Formula, System, Theory, Remark, Mean high-frequency relative permittivity
Sr-doped monoclinic HfO2 (P21/c) with Sr on 9.38% of cation sites and charge-compensating vacancies on 4.69% of O sites, "zero stress, one Hf29Sr3O61 special quasirandom structure (SQS)", r²SCAN+rVV10, not checked against measurements, 4.40
tetragonal (P42/nmc) Hf0.5Zr0.5O2 with Lu on 12.5% of the cation sites and Nb on 12.5% of the cation sites, "stress-free, one quasi-random Hf12Zr12Lu4Nb4O64 cell", r²SCAN+rVV10, not checked against measurements, 4.97
"Hf0.5Zr0.5O2 in the tetragonal P42/nmc structure with Be replacing 3.12% of the cations, charge-balanced by vacancies on 1.56% of the O sites", "in-plane lattice fixed to the polar phase's (001) plane at +2% biaxial strain, most stable orientation of this phase, one Zr16Hf15BeO63 special quasirandom structure", r²SCAN+rVV10, "not checked against measurements; the tetragonal cell is distorted, and is tetragonal only on average", 4.75
monoclinic (P21/c) HfO2 with Lu on 18.8% of the cation sites and compensating vacancies on 4.69% of the O sites, "stress-free, one quasi-random Hf26Lu6O61 cell", DFT (r2SCAN), not checked against measurements, 4.36
"Hf0.5Zr0.5O2 in the tetragonal P42/nmc structure with Ba replacing 3.12% of the cations, charge-balanced by vacancies on 1.56% of the O sites", "in-plane lattice fixed to the polar phase's (001) plane at -2% biaxial strain, most stable orientation of this phase, one Zr16Hf15BaO63 special quasirandom structure", DFT (r2SCAN), "not checked against measurements; the tetragonal cell is distorted, and is tetragonal only on average", 4.87
tetragonal (P42/nmc) HfO2 with Al on 6.25% of the cation sites and compensating vacancies on 1.56% of the O sites, "clamped to the polar phase's (001) plane at 0% biaxial strain, in its own lowest orientation, one quasi-random Hf30Al2O63 cell", DFT (r2SCAN), "not checked against measurements; the tetragonal cell is distorted, and is tetragonal only on average", 4.59
monoclinic (P21/c) HfO2 with Dy on 6.25% of the cation sites and compensating vacancies on 1.56% of the O sites, "stress-free, one quasi-random Hf30Dy2O63 cell", DFT (r2SCAN), not checked against measurements, 4.48
monoclinic (P21/c) HfO2 with Ti on 12.5% of the cation sites, "stress-free, one quasi-random Hf28Ti4O64 cell", DFT-LDA, not checked against measurements, 5.28
orthorhombic Pca2_1 HfO2 with Gd and Ce on 12.5% and 6.25% of the cation sites and compensating V_O on 3.12% of the O sites, "zero stress, one Hf26Gd4Ce2O62 special quasirandom structure (SQS)", r²SCAN+rVV10, not checked against measurements; the polar phase is strongly distorted, 4.79
polar Pca2₁ phase of ZrO2 with 6.25 cat.% Ta and N on 3.12% of anion sites, "zero stress, one Zr30Ta2O62N2 special quasirandom structure (SQS)", hybrid DFT (HSE06), not checked against measurements, 4.83
"polar orthorhombic (Pca21) Hf0.5Zr0.5O2 with Y on 6.25% of the cation sites, Sc on 6.25% of the cation sites and compensating vacancies on 3.12% of the O sites", "stress-free, one quasi-random Hf14Zr14Y2Sc2O62 cell", DFT (PBEsol), not checked against measurements; the polar phase is strongly distorted, 5.20
monoclinic (P21/c) HfO2 with Ba on 6.25% of the cation sites and Mo on 6.25% of the cation sites, "stress-free, one quasi-random Hf28Ba2Mo2O64 cell", hybrid DFT (HSE06), not checked against measurements, 4.33
HfO2 with the monoclinic P21/c structure and 6.25% cationic substitution by Te, "zero stress, one Hf30Te2O64 special quasirandom structure (SQS)", DFT (r2SCAN), not checked against measurements, 4.66
Hf0.5Zr0.5O2 in the tetragonal P42/nmc phase with 3.12% germanium substitution on the cation sublattice, "zero stress, one Zr16Hf15GeO64 special quasirandom structure (SQS)", DFT (r2SCAN), not checked against measurements, 4.89
tetragonal (P42/nmc) ZrO2 with Ga on 6.25% of the cation sites and compensating vacancies on 1.56% of the O sites, "clamped to the polar phase's (111) plane at +2% biaxial strain, in its own lowest orientation, one quasi-random Zr30Ga2O63 cell", r²SCAN+rVV10, "not checked against measurements; the tetragonal cell is distorted, and is tetragonal only on average", 4.97
P42/nmc-phase Hf0.5Zr0.5O2 whose cation sites are 6.25% Nb and whose anion sites are 3.12% N, "zero stress, one Hf15Zr15Nb2O62N2 special quasirandom structure (SQS)", DFT (PBEsol), not checked against measurements, 5.58